Computed values

* CdMg10Pb (P-62m, no. 189): MACE-MPA-0 (machine-learned potential) (remark: without LO-TO splitting) highest phonon wavenumber at q = 0 (without LO–TO splitting) 223 cm^-1
* TaNbAsP (Imm2): PET-MAD-S 1.6 (machine-learned potential) (remark: without LO-TO splitting) highest phonon wavenumber at q = 0 (without LO–TO splitting) 356 cm^-1
* Cu3InO2 (R-3m, no. 166): DFT-PBEsol (remark: without LO-TO splitting) highest phonon wavenumber at q = 0 (without LO–TO splitting) 610 cm^-1
* InSb3Te6 (Pm, no. 6): PET-OMAD-S+D3(BJ) (machine-learned potential) (remark: without LO-TO splitting) highest phonon wavenumber at q = 0 (without LO–TO splitting) 164 cm^-1
* CaHfNP (R3m, no. 160): PET-OMat-S (machine-learned potential) (remark: without LO-TO splitting) highest phonon wavenumber at q = 0 (without LO–TO splitting) 438 cm^-1
* Co2Fe3Ni (P4/mmm, no. 123): MEAM (force field) (remark: without LO-TO splitting) highest phonon wavenumber at q = 0 (without LO–TO splitting) 282 cm^-1
* As4GaIn4Sb (R3m, no. 160): PET-OMAD-S (machine-learned potential) (remark: without LO-TO splitting) highest phonon wavenumber at q = 0 (without LO–TO splitting) 241 cm^-1
* ordered Ta0.5Nb0.5C (P-6m2, no. 187): MACE-MPA-0 (machine-learned potential) (remark: without LO-TO splitting) highest phonon wavenumber at q = 0 (without LO–TO splitting) 554 cm^-1